Simulation summary

crystal  space group  case  theory  remark  surface energy [J/m2]
(010)-oriented TiZrN surface  C2/m  9.5 Å film  hybrid DFT (HSE06)  doubtful: it includes the strain energy of another functional's geometry  2.3
(100)-oriented CuPt₅ surface  C2/m  11.6 Å film  PET-OMat-S (machine-learned potential)  -  1.8
(110)-oriented Cu₈Rh surface  I4/mmm  21.5 Å film  DFT (r2SCAN)  -  1.8
(112̄0)-oriented Cu₄Ca₃Sr surface  P3m1  8.3 Å film  hybrid DFT (HSE06)  doubtful: it includes the strain energy of another functional's geometry  0.7
EuOF  R-3m  (0001) surface, 12.8 Å film  WC  doubtful: it includes the strain energy of another functional's geometry  1.0
(112̄0)-oriented GaIn₂N₃ surface  P3̄m1  9.6 Å film  SevenNet-0 (machine-learned potential)  doubtful: the cells may differ in a second way, such as a distortion that only some of them made, so their differences needn't come from the stated change  0.9
(112̄0)-oriented AuCaAs surface  P6̄m2  10.8 Å film  hybrid DFT (HSE06)  doubtful: it includes the strain energy of another functional's geometry  0.8
Cd3ZnS2Se2  Amm2  (010) surface, 15.8 Å film  DFT (LDA)  doubtful: it includes the strain energy of another functional's geometry  0.5